Relaxed structures from a DFT study of interstitial Zr inside the layer in free-standing monolayer ZrNCl (β)

They can include metastable forms and reference structures, such as a clean host or a free molecule. Learned potentials proposed many of the starting structures, and made any amorphous part.

A slab (Cl54N54Zr55, charge +1, net moment 3 μB), relaxed in r2SCAN+rVV10:
163
Lattice="16.2167 9.3627 0 -16.2167 9.3627 0 0 0 22" pbc="T T F"
Cl 14.412 8.322 7.067
Cl -3.768 2.199 7.621
Cl 0.164 2.2 7.621
Cl -14.231 8.404 7.62
Cl 10.627 8.404 7.621
Cl -3.626 14.363 7.621
Cl 0.021 14.364 7.621
Cl 3.59 2.072 7.921
Cl -1.803 5.134 7.913
Cl -5.401 5.169 7.926
Cl 1.797 5.169 7.925
Cl 5.425 5.204 7.916
Cl 9.067 5.235 7.913
Cl -10.843 8.335 7.925
Cl -7.208 8.322 7.92
Cl -3.597 8.304 7.916
Cl -0.008 8.304 7.916
Cl 3.604 8.323 7.92
Cl 7.238 8.335 7.925
Cl 9.023 11.435 7.922
Cl -8.998 11.459 7.916
Cl -5.38 11.464 7.925
Cl -1.802 11.459 7.921
Cl 1.775 11.464 7.925
Cl 5.393 11.459 7.916
Cl 3.544 14.598 7.913
Cl 7.188 14.567 7.916
Zr -1.802 1.096 8.894
Zr 12.565 7.255 8.895
Zr 0.048 16.618 8.894
Zr 1.651 0.953 9.715
Zr -3.586 4.094 9.695
Zr -0.018 4.096 9.694
Zr 3.583 4.13 9.702
Zr 7.221 4.169 9.7
Zr -9.027 7.281 9.706
Zr -5.397 7.267 9.706
Zr -1.803 7.266 9.7
Zr 1.793 7.268 9.705
Zr 5.423 7.282 9.706
Zr 9.076 7.3 9.695
N 12.862 9.219 9.673
N 15.967 9.22 9.672
Zr 10.964 10.315 9.716
Zr -10.849 10.401 9.702
Zr -7.2 10.418 9.706
Zr -3.587 10.436 9.702
Zr -0.018 10.437 9.702
Zr 3.595 10.418 9.705
Zr 7.246 10.401 9.703
Zr 5.392 13.532 9.7
Zr 9.03 13.491 9.703
Zr -5.358 13.572 9.695
Zr 1.753 13.573 9.694
Zr -1.802 13.7 9.715
N -1.802 15.892 9.672
Zr 3.537 16.662 9.694
N -1.802 2.856 10.07
N 5.4 3.118 10.15
N -7.212 6.227 10.149
N 3.608 6.228 10.148
N 11.041 6.374 10.07
N -9.02 9.373 10.148
N -5.392 9.366 10.148
N -1.802 9.368 10.15
N 1.787 9.366 10.148
N 5.416 9.374 10.148
N 7.212 12.48 10.15
N 1.572 15.737 10.07
N 1.761 3.012 10.158
N -3.588 6.175 10.152
N -0.017 6.176 10.151
N 7.273 6.26 10.151
N -12.728 9.382 10.158
N 9.124 9.382 10.158
N 10.852 12.375 10.159
N -7.159 12.531 10.151
N 3.554 12.532 10.151
N -3.53 12.573 10.158
N -0.075 12.574 10.158
N 5.339 15.623 10.151
Zr 14.415 8.322 11
N -3.53 4.072 11.843
N -0.075 4.072 11.842
N 3.555 4.114 11.849
N 9.124 7.263 11.843
N -10.877 10.384 11.849
N 7.273 10.384 11.85
N -3.588 10.47 11.849
N -0.017 10.469 11.849
N 9.058 13.476 11.85
N -5.365 13.632 11.842
N 1.761 13.633 11.842
N 3.489 16.626 11.842
N 1.572 0.908 11.93
N 7.212 4.164 11.851
N -9.02 7.271 11.853
N -5.392 7.278 11.853
N -1.802 7.277 11.851
N 1.787 7.279 11.852
N 5.416 7.271 11.852
N 11.041 10.27 11.931
N -7.212 10.417 11.852
N 3.608 10.418 11.852
N 5.4 13.526 11.851
N -1.802 13.789 11.93
Zr -1.802 2.947 12.285
Zr 1.754 3.073 12.306
Zr 5.392 3.113 12.301
Zr -7.2 6.226 12.295
Zr -3.587 6.208 12.298
Zr -0.018 6.208 12.298
Zr 3.595 6.227 12.295
Zr 7.245 6.244 12.298
Zr 10.963 6.329 12.286
N 12.862 7.426 12.328
Zr -12.679 9.345 12.306
Zr 9.076 9.345 12.306
Zr -9.027 9.363 12.295
Zr -5.397 9.377 12.295
Zr -1.802 9.378 12.3
Zr 1.793 9.378 12.295
Zr 5.423 9.363 12.295
N 14.414 10.115 12.327
Zr 10.859 12.434 12.307
Zr -7.188 12.516 12.298
Zr -3.586 12.549 12.306
Zr -0.018 12.55 12.305
Zr 3.583 12.516 12.298
Zr 7.221 12.476 12.301
Zr 5.367 15.606 12.298
Zr 1.649 15.693 12.284
N -0.249 16.789 12.328
Zr 0.048 0.028 13.105
Zr 12.566 9.39 13.107
Zr -1.802 15.549 13.105
Cl 3.544 2.047 14.088
Cl -5.38 5.181 14.075
Cl -1.802 5.185 14.079
Cl 1.775 5.181 14.075
Cl 5.393 5.186 14.084
Cl 9.023 5.21 14.079
Cl -10.843 8.31 14.075
Cl -7.208 8.322 14.081
Cl -3.597 8.341 14.084
Cl -0.008 8.34 14.084
Cl 3.603 8.322 14.081
Cl 7.238 8.31 14.076
Cl -9.029 11.441 14.085
Cl 5.425 11.441 14.085
Cl 9.068 11.409 14.088
Cl -5.401 11.476 14.075
Cl -1.802 11.511 14.088
Cl 1.796 11.476 14.075
Cl 7.219 14.548 14.085
Cl 3.589 14.572 14.079
Cl -3.625 2.281 14.381
Cl 0.019 2.282 14.379
Cl -14.231 8.24 14.38
Cl 10.626 8.24 14.379
Cl -3.767 14.445 14.379
Cl 0.164 14.447 14.379
Cl 14.415 8.323 14.933

A slab (Cl54N54Zr55, charge +2, net moment 2 μB), relaxed in HSE06:
163
Lattice="16.2183 9.3637 0 -16.2183 9.3637 0 0 0 22" pbc="T T F"
Cl 14.414 8.323 7.083
Cl -3.764 2.203 7.641
Cl 0.159 2.205 7.643
Cl -14.231 8.399 7.642
Cl 10.627 8.399 7.641
Cl -3.632 14.367 7.641
Cl 0.027 14.367 7.641
Cl 3.589 2.072 7.941
Cl -1.803 5.135 7.932
Cl -5.402 5.167 7.947
Cl 1.798 5.168 7.947
Cl 5.428 5.205 7.938
Cl 9.068 5.236 7.932
Cl -10.845 8.337 7.947
Cl -7.208 8.323 7.939
Cl -3.596 8.303 7.938
Cl -0.009 8.303 7.938
Cl 3.604 8.324 7.939
Cl 7.241 8.337 7.947
Cl 9.025 11.436 7.941
Cl -8.997 11.462 7.938
Cl -5.378 11.465 7.947
Cl -1.802 11.463 7.942
Cl 1.774 11.466 7.947
Cl 5.393 11.462 7.938
Cl 3.545 14.599 7.933
Cl 7.187 14.568 7.938
Zr -1.803 1.086 8.901
Zr 12.574 7.26 8.901
Zr 0.039 16.623 8.901
Zr 1.651 0.954 9.724
Zr -3.583 4.094 9.7
Zr -0.021 4.093 9.7
Zr 3.585 4.127 9.709
Zr 7.225 4.172 9.707
Zr -9.025 7.283 9.712
Zr -5.399 7.27 9.712
Zr -1.802 7.263 9.707
Zr 1.794 7.27 9.712
Zr 5.421 7.283 9.712
Zr 9.08 7.299 9.7
N 12.861 9.222 9.67
N 15.972 9.222 9.671
Zr 10.963 10.317 9.725
Zr -10.852 10.405 9.709
Zr -7.201 10.417 9.712
Zr -3.584 10.438 9.709
Zr -0.021 10.438 9.709
Zr 3.596 10.417 9.712
Zr 7.248 10.405 9.709
Zr 5.389 13.535 9.707
Zr 9.029 13.491 9.709
Zr -5.358 13.578 9.7
Zr 1.754 13.578 9.7
Zr -1.802 13.699 9.724
N -1.802 15.89 9.671
Zr 3.534 16.662 9.7
N -1.802 2.854 10.076
N 11.044 6.376 10.077
N 1.571 15.739 10.077
N 1.756 3.014 10.165
N 5.406 3.121 10.158
N -7.211 6.222 10.156
N -3.594 6.178 10.159
N -0.011 6.178 10.159
N 3.606 6.223 10.156
N 7.269 6.266 10.159
N -12.73 9.378 10.165
N -9.026 9.376 10.156
N -5.388 9.372 10.156
N -1.802 9.364 10.158
N 1.783 9.372 10.156
N 5.422 9.376 10.156
N 9.126 9.378 10.165
N 10.858 12.378 10.166
N -7.158 12.526 10.159
N 3.553 12.526 10.159
N 7.208 12.485 10.158
N -3.535 12.578 10.166
N -0.07 12.578 10.166
N 5.344 15.629 10.159
Zr 14.418 8.324 11
N -3.534 4.069 11.835
N -0.07 4.069 11.835
N 3.553 4.12 11.841
N 7.208 4.162 11.842
N -9.026 7.271 11.844
N -5.388 7.275 11.844
N -1.802 7.283 11.842
N 1.783 7.275 11.844
N 5.422 7.271 11.844
N 9.126 7.269 11.835
N -10.874 10.381 11.84
N -7.211 10.424 11.844
N 3.606 10.424 11.844
N 7.27 10.381 11.841
N -3.594 10.469 11.841
N -0.011 10.469 11.841
N 5.406 13.525 11.842
N 9.061 13.484 11.841
N -5.361 13.633 11.834
N 1.756 13.632 11.834
N 3.489 16.633 11.834
N 1.571 0.907 11.924
N 11.044 10.271 11.923
N -1.802 13.793 11.923
Zr -1.802 2.947 12.276
Zr 1.754 3.069 12.3
Zr 5.389 3.111 12.293
Zr -7.201 6.23 12.288
Zr -3.583 6.209 12.291
Zr -0.021 6.209 12.291
Zr 3.596 6.23 12.288
Zr 7.247 6.241 12.291
Zr 10.962 6.329 12.275
N 12.861 7.426 12.329
Zr -12.684 9.348 12.3
Zr 9.08 9.348 12.3
Zr -9.025 9.364 12.288
Zr -5.399 9.377 12.288
Zr -1.802 9.383 12.293
Zr 1.795 9.376 12.288
Zr 5.421 9.364 12.288
N 14.416 10.12 12.328
Zr 10.861 12.433 12.3
Zr -7.19 12.52 12.291
Zr 3.585 12.52 12.291
Zr 7.225 12.475 12.293
Zr -3.583 12.553 12.3
Zr -0.021 12.553 12.3
Zr 5.366 15.605 12.291
Zr 1.651 15.693 12.275
N -0.246 16.788 12.329
Zr 0.041 0.023 13.098
Zr 12.575 9.387 13.099
Zr -1.802 15.56 13.098
Cl 3.546 2.047 14.067
Cl -5.378 5.181 14.053
Cl -1.802 5.184 14.058
Cl 1.774 5.181 14.053
Cl 5.393 5.185 14.062
Cl 9.025 5.211 14.058
Cl -10.845 8.31 14.053
Cl -7.208 8.323 14.061
Cl -3.596 8.343 14.062
Cl -0.009 8.343 14.062
Cl 3.604 8.323 14.061
Cl 7.24 8.309 14.053
Cl -9.032 11.442 14.062
Cl 5.428 11.442 14.062
Cl 9.069 11.411 14.068
Cl -5.402 11.479 14.053
Cl -1.802 11.512 14.067
Cl 1.798 11.479 14.053
Cl 7.222 14.548 14.062
Cl 3.589 14.575 14.058
Cl -3.63 2.279 14.359
Cl 0.028 2.28 14.358
Cl -14.231 8.247 14.358
Cl 10.626 8.249 14.359
Cl -3.763 14.443 14.358
Cl 0.159 14.442 14.357
Cl 14.416 8.325 14.917

A slab (Cl54N54Zr55, charge +2), relaxed in HSE06:
163
Lattice="16.2183 9.3637 0 -16.2183 9.3637 0 0 0 22" pbc="T T F"
Cl 14.409 8.321 7.08
Cl -3.764 2.203 7.64
Cl 0.16 2.201 7.64
Cl -14.231 8.4 7.637
Cl 10.628 8.401 7.644
Cl -3.627 14.368 7.644
Cl 0.026 14.366 7.637
Cl 3.588 2.072 7.941
Cl -1.804 5.134 7.932
Cl -5.403 5.166 7.948
Cl 1.796 5.166 7.947
Cl 5.427 5.205 7.938
Cl 9.07 5.237 7.934
Cl -10.846 8.337 7.947
Cl -7.209 8.323 7.939
Cl -3.597 8.303 7.938
Cl -0.01 8.303 7.938
Cl 3.603 8.323 7.939
Cl 7.241 8.337 7.949
Cl 9.025 11.434 7.944
Cl -8.997 11.462 7.938
Cl -5.379 11.467 7.949
Cl -1.804 11.463 7.943
Cl 1.772 11.465 7.948
Cl 5.392 11.461 7.938
Cl 3.545 14.598 7.931
Cl 7.186 14.567 7.938
Zr -1.803 1.087 8.897
Zr 12.575 7.26 8.902
Zr 0.04 16.622 8.895
Zr 1.649 0.952 9.722
Zr -3.585 4.093 9.7
Zr -0.023 4.093 9.7
Zr 3.584 4.127 9.708
Zr 7.224 4.172 9.707
Zr -9.026 7.283 9.712
Zr -5.4 7.27 9.712
Zr -1.804 7.263 9.707
Zr 1.793 7.269 9.712
Zr 5.42 7.283 9.712
Zr 9.08 7.299 9.702
N 12.863 9.226 9.675
Zr 10.963 10.316 9.727
Zr -10.853 10.405 9.708
Zr -7.202 10.417 9.712
Zr -3.585 10.438 9.71
Zr -0.022 10.438 9.709
Zr 3.595 10.416 9.712
Zr 7.247 10.404 9.71
Zr 5.388 13.534 9.706
Zr 9.028 13.49 9.71
Zr -5.358 13.578 9.702
Zr 1.753 13.577 9.699
Zr -1.803 13.701 9.726
N -1.794 15.892 9.674
Zr 3.534 16.662 9.699
N -0.25 18.578 9.668
N -1.803 2.853 10.074
N 11.046 6.378 10.079
N 1.57 15.739 10.073
N 1.755 3.013 10.164
N 5.405 3.121 10.157
N -7.212 6.222 10.156
N -3.595 6.177 10.16
N -0.012 6.177 10.159
N 3.605 6.222 10.156
N 7.269 6.266 10.16
N -12.732 9.378 10.164
N -9.028 9.376 10.156
N -5.389 9.371 10.156
N -1.804 9.363 10.158
N 1.782 9.371 10.156
N 5.421 9.375 10.157
N 9.125 9.377 10.168
N 10.857 12.377 10.167
N -7.158 12.527 10.16
N 3.552 12.526 10.159
N 7.207 12.484 10.158
N -3.535 12.579 10.167
N -0.072 12.578 10.166
N 5.343 15.629 10.158
Zr 14.415 8.324 11
N -3.535 4.068 11.835
N -0.072 4.067 11.833
N 3.551 4.119 11.84
N 7.206 4.161 11.842
N -9.028 7.271 11.843
N -5.389 7.275 11.844
N -1.804 7.282 11.842
N 1.782 7.274 11.844
N 5.421 7.27 11.844
N 9.125 7.268 11.837
N -10.876 10.38 11.84
N -7.212 10.424 11.844
N 3.605 10.424 11.844
N 7.268 10.38 11.841
N -3.595 10.469 11.841
N -0.012 10.469 11.841
N 5.404 13.525 11.842
N 9.06 13.483 11.841
N -5.362 13.633 11.836
N 1.754 13.632 11.833
N 3.487 16.633 11.832
N 1.566 0.905 11.921
N 11.042 10.27 11.928
N -1.804 13.793 11.926
Zr -1.804 2.945 12.275
Zr 1.751 3.068 12.298
Zr 5.387 3.111 12.293
Zr -7.202 6.229 12.288
Zr -3.585 6.208 12.291
Zr -0.022 6.208 12.29
Zr 3.595 6.229 12.288
Zr 7.246 6.241 12.292
Zr 10.962 6.33 12.278
N 12.863 7.431 12.332
Zr -12.687 9.347 12.298
Zr 9.078 9.348 12.301
Zr -9.027 9.363 12.287
Zr -5.4 9.376 12.288
Zr -1.804 9.383 12.293
Zr 1.793 9.376 12.288
Zr 5.419 9.363 12.288
N 14.405 10.118 12.326
Zr 10.859 12.433 12.301
Zr -7.191 12.519 12.291
Zr 3.583 12.52 12.29
Zr 7.223 12.475 12.294
Zr -3.585 12.553 12.3
Zr -0.023 12.553 12.299
Zr 5.364 15.605 12.29
Zr 1.648 15.693 12.272
N -0.251 16.784 12.324
Zr 0.037 0.022 13.098
Zr 12.571 9.387 13.106
Zr -1.805 15.559 13.102
Cl 3.541 2.045 14.066
Cl -5.379 5.181 14.052
Cl -1.803 5.183 14.057
Cl 1.771 5.179 14.051
Cl 5.39 5.183 14.062
Cl 9.023 5.21 14.059
Cl -10.848 8.309 14.051
Cl -7.21 8.323 14.061
Cl -3.597 8.343 14.062
Cl -0.01 8.343 14.062
Cl 3.602 8.323 14.061
Cl 7.238 8.309 14.053
Cl -9.035 11.441 14.062
Cl 5.425 11.442 14.062
Cl 9.066 11.411 14.069
Cl -5.404 11.479 14.053
Cl -1.804 11.512 14.068
Cl 1.796 11.48 14.052
Cl 7.219 14.548 14.062
Cl 3.586 14.575 14.056
Cl -3.633 2.279 14.363
Cl 0.02 2.278 14.356
Cl -14.235 8.245 14.355
Cl 10.624 8.245 14.363
Cl -3.767 14.445 14.36
Cl 0.158 14.443 14.359
Cl 14.419 8.324 14.92

A slab (Cl54N54Zr55, charge +1, net moment 1 μB), relaxed in HSE06:
163
Lattice="16.2183 9.3637 0 -16.2183 9.3637 0 0 0 22" pbc="T T F"
Cl -1.793 17.682 7.126
Cl -3.752 2.212 7.643
Cl 0.149 2.221 7.636
Cl 10.624 8.387 7.641
Cl -3.652 14.367 7.635
Cl -14.238 8.391 7.669
Cl 0.03 14.378 7.669
Cl 3.591 2.073 7.933
Cl -5.405 5.18 7.937
Cl -1.801 5.152 7.926
Cl 1.799 5.177 7.94
Cl 5.422 5.203 7.93
Cl 9.053 5.226 7.926
Cl -10.838 8.335 7.942
Cl -7.209 8.324 7.932
Cl -3.597 8.308 7.93
Cl -0.007 8.306 7.931
Cl 3.603 8.324 7.932
Cl 7.228 8.334 7.937
Cl 9.018 11.44 7.93
Cl -8.999 11.459 7.931
Cl -5.386 11.459 7.94
Cl -1.802 11.459 7.934
Cl 1.78 11.461 7.941
Cl 5.391 11.462 7.931
Cl 3.552 14.596 7.932
Cl 7.186 14.57 7.931
Zr -1.792 1.093 8.939
Zr -3.645 16.611 8.937
Zr 0.024 16.633 8.992
Zr 1.651 0.956 9.71
Zr -3.583 4.099 9.702
Zr -0.022 4.096 9.706
Zr 3.583 4.128 9.709
Zr 7.223 4.17 9.708
Zr -9.026 7.282 9.714
Zr -5.399 7.272 9.712
Zr -1.802 7.266 9.708
Zr 1.794 7.271 9.713
Zr 5.419 7.282 9.712
Zr 9.075 7.295 9.702
N 12.835 9.235 9.689
N 15.989 9.269 9.69
Zr 10.962 10.318 9.716
Zr -10.852 10.402 9.711
Zr -7.202 10.417 9.713
Zr -3.585 10.439 9.709
Zr -0.019 10.44 9.711
Zr 3.597 10.418 9.714
Zr 7.248 10.403 9.707
Zr 5.388 13.535 9.71
Zr 9.031 13.491 9.707
Zr -5.361 13.577 9.705
Zr 1.753 13.577 9.709
Zr -1.804 13.699 9.711
N -1.836 15.853 9.691
Zr 3.534 16.663 9.709
N -1.805 2.886 10.08
N 11.015 6.362 10.079
N 1.597 15.724 10.1
N 1.759 3.026 10.159
N 5.405 3.121 10.155
N -7.211 6.225 10.153
N -3.595 6.188 10.156
N -0.01 6.185 10.159
N 3.605 6.225 10.154
N 7.26 6.261 10.156
N -12.716 9.375 10.165
N -9.024 9.374 10.155
N -5.39 9.371 10.154
N -1.803 9.365 10.155
N 1.786 9.371 10.155
N 5.42 9.375 10.153
N 9.114 9.373 10.154
N 10.856 12.391 10.154
N -7.164 12.522 10.159
N 3.558 12.523 10.161
N 7.208 12.485 10.154
N -3.543 12.57 10.159
N -0.061 12.567 10.165
N 5.35 15.627 10.161
Zr 14.416 8.324 11
N -3.544 4.08 11.835
N -0.062 4.076 11.841
N 3.559 4.124 11.841
N 7.209 4.162 11.845
N -9.024 7.272 11.847
N -5.39 7.276 11.845
N -1.802 7.282 11.845
N 1.786 7.275 11.846
N 5.42 7.273 11.845
N 9.111 7.271 11.835
N -10.864 10.385 11.843
N -7.21 10.422 11.846
N 3.607 10.422 11.847
N 7.264 10.383 11.839
N -3.594 10.462 11.841
N -0.01 10.458 11.844
N 5.406 13.525 11.846
N 9.056 13.487 11.839
N -5.363 13.621 11.84
N 1.758 13.619 11.846
N 3.501 16.638 11.846
N -14.619 10.284 11.921
N 11.017 10.286 11.9
N -1.8 13.761 11.92
Zr -1.8 2.948 12.289
Zr 1.757 3.069 12.294
Zr 5.391 3.113 12.292
Zr -7.201 6.229 12.286
Zr -3.585 6.207 12.289
Zr -0.019 6.207 12.291
Zr 3.598 6.23 12.286
Zr 7.248 6.244 12.289
Zr 9.08 9.347 12.291
Zr -12.679 9.351 12.298
Zr -9.023 9.364 12.288
Zr -5.398 9.376 12.286
Zr -1.802 9.381 12.292
Zr 1.795 9.375 12.288
Zr 5.422 9.364 12.286
N 14.45 10.157 12.31
Zr 10.861 12.433 12.291
Zr -7.187 12.519 12.291
Zr -0.021 12.547 12.298
Zr 3.583 12.519 12.293
Zr 7.226 12.475 12.289
Zr -3.582 12.55 12.294
Zr 5.367 15.607 12.293
Zr -5.255 15.691 12.289
Zr 1.652 15.692 12.284
N -3.374 16.742 12.309
N -0.221 16.775 12.31
Zr 12.59 9.377 13.008
Zr 0.041 0.035 13.063
Zr -1.812 15.554 13.06
Cl 3.561 2.057 14.074
Cl -5.384 5.186 14.058
Cl -1.802 5.188 14.066
Cl 1.782 5.188 14.06
Cl 5.395 5.188 14.068
Cl 9.022 5.209 14.066
Cl -10.832 8.313 14.062
Cl -7.207 8.323 14.068
Cl -3.598 8.34 14.068
Cl -0.007 8.339 14.07
Cl 3.605 8.322 14.068
Cl 7.233 8.312 14.058
Cl -9.027 11.443 14.07
Cl 5.428 11.44 14.068
Cl 9.062 11.414 14.068
Cl -5.404 11.469 14.06
Cl -1.803 11.494 14.074
Cl 1.801 11.467 14.063
Cl 7.223 14.549 14.069
Cl 3.596 14.571 14.07
Cl -3.635 2.268 14.331
Cl 10.634 8.255 14.331
Cl 0.048 2.28 14.365
Cl -14.229 8.26 14.358
Cl -3.753 14.425 14.363
Cl 0.148 14.435 14.357
Cl 14.407 8.327 14.874

A slab (Cl54N54Zr55, charge +1, net moment 3 μB), relaxed in HSE06:
163
Lattice="16.2183 9.3637 0 -16.2183 9.3637 0 0 0 22" pbc="T T F"
Cl 14.417 8.322 7.077
Cl -3.758 2.202 7.633
Cl 0.153 2.199 7.632
Cl -14.237 8.395 7.633
Cl 10.629 8.393 7.633
Cl -3.633 14.373 7.633
Cl 0.026 14.373 7.635
Cl 3.589 2.072 7.939
Cl -1.802 5.132 7.93
Cl -5.402 5.166 7.943
Cl 1.797 5.165 7.942
Cl 5.427 5.205 7.933
Cl 9.07 5.236 7.931
Cl -10.847 8.338 7.942
Cl -7.208 8.323 7.938
Cl -3.596 8.303 7.933
Cl -0.008 8.303 7.933
Cl 3.604 8.323 7.937
Cl 7.242 8.338 7.943
Cl 9.025 11.436 7.94
Cl -8.996 11.461 7.934
Cl -5.377 11.467 7.943
Cl -1.802 11.461 7.939
Cl 1.773 11.467 7.942
Cl 5.392 11.462 7.934
Cl 3.544 14.601 7.93
Cl 7.186 14.569 7.934
Zr -1.801 1.092 8.909
Zr 12.57 7.257 8.91
Zr 0.044 16.622 8.911
Zr 1.651 0.953 9.731
Zr -3.587 4.095 9.705
Zr -0.018 4.096 9.705
Zr 3.583 4.129 9.715
Zr 7.222 4.17 9.714
Zr -9.028 7.282 9.719
Zr -5.397 7.268 9.719
Zr -1.803 7.267 9.713
Zr 1.793 7.268 9.718
Zr 5.424 7.283 9.719
Zr 9.077 7.301 9.706
N 12.863 9.22 9.671
N 15.969 9.222 9.671
Zr 10.965 10.316 9.731
Zr -10.851 10.403 9.715
Zr -7.2 10.419 9.719
Zr -3.586 10.439 9.715
Zr -0.018 10.439 9.715
Zr 3.596 10.42 9.719
Zr 7.248 10.402 9.716
Zr 5.393 13.533 9.714
Zr 9.031 13.492 9.716
Zr -5.357 13.574 9.706
Zr 1.753 13.574 9.705
Zr -1.802 13.701 9.731
N -1.804 15.893 9.671
Zr 3.538 16.664 9.705
N -1.801 2.859 10.073
N 11.039 6.373 10.074
N 1.576 15.737 10.074
N 1.759 3.011 10.163
N 5.401 3.118 10.154
N -7.213 6.228 10.154
N -3.587 6.175 10.157
N -0.018 6.176 10.157
N 3.608 6.228 10.153
N 7.275 6.261 10.157
N -12.732 9.382 10.163
N -9.021 9.375 10.154
N -5.391 9.367 10.154
N -1.802 9.37 10.154
N 1.787 9.367 10.153
N 5.417 9.375 10.154
N 9.129 9.382 10.164
N 10.855 12.374 10.164
N -7.158 12.533 10.157
N 3.555 12.534 10.157
N 7.214 12.482 10.155
N -3.529 12.578 10.164
N -0.075 12.578 10.163
N 5.339 15.625 10.157
Zr 14.417 8.324 10.998
N -3.529 4.069 11.838
N -0.075 4.069 11.838
N 3.554 4.113 11.844
N 7.213 4.165 11.847
N -9.021 7.272 11.849
N -5.391 7.279 11.849
N -1.802 7.277 11.847
N 1.787 7.28 11.848
N 5.416 7.272 11.848
N 9.128 7.264 11.838
N -10.879 10.385 11.845
N -7.213 10.419 11.849
N 3.609 10.419 11.848
N 7.275 10.385 11.845
N -3.587 10.472 11.845
N -0.017 10.471 11.845
N 5.401 13.528 11.847
N 9.06 13.477 11.845
N -5.363 13.637 11.839
N 1.759 13.637 11.838
N 3.487 16.628 11.838
N 1.575 0.91 11.927
N 11.039 10.273 11.928
N -1.802 13.787 11.928
Zr -1.802 2.946 12.27
Zr 1.753 3.073 12.296
Zr 5.392 3.113 12.288
Zr -7.2 6.227 12.283
Zr -3.586 6.208 12.287
Zr -0.019 6.208 12.287
Zr 3.596 6.227 12.283
Zr 7.247 6.244 12.287
Zr 10.964 6.33 12.27
N 12.863 7.428 12.329
Zr -12.681 9.346 12.296
Zr 9.077 9.346 12.296
Zr -9.028 9.364 12.283
Zr -5.397 9.379 12.283
Zr -1.802 9.38 12.288
Zr 1.793 9.379 12.283
Zr 5.424 9.364 12.283
N 14.415 10.116 12.33
Zr 10.861 12.436 12.297
Zr -7.188 12.518 12.287
Zr 3.583 12.518 12.287
Zr 7.222 12.477 12.289
Zr -3.586 12.551 12.297
Zr -0.017 12.552 12.296
Zr 5.367 15.607 12.287
Zr 1.651 15.693 12.27
N -0.249 16.79 12.329
Zr 0.044 0.025 13.09
Zr 12.571 9.388 13.092
Zr -1.802 15.556 13.09
Cl 3.543 2.046 14.071
Cl -5.376 5.18 14.059
Cl -1.802 5.185 14.063
Cl 1.772 5.18 14.059
Cl 5.391 5.185 14.068
Cl 9.024 5.211 14.063
Cl -10.847 8.309 14.059
Cl -7.208 8.323 14.065
Cl -3.596 8.344 14.069
Cl -0.008 8.344 14.068
Cl 3.604 8.323 14.065
Cl 7.242 8.309 14.059
Cl -9.032 11.441 14.068
Cl 5.428 11.441 14.069
Cl 9.071 11.41 14.072
Cl -5.402 11.482 14.06
Cl -1.802 11.514 14.071
Cl 1.797 11.481 14.059
Cl 7.222 14.549 14.069
Cl 3.589 14.574 14.063
Cl -3.631 2.272 14.368
Cl 0.026 2.272 14.367
Cl 10.632 8.25 14.368
Cl -14.235 8.254 14.369
Cl -3.755 14.445 14.368
Cl 0.154 14.448 14.367
Cl -1.803 17.684 14.923
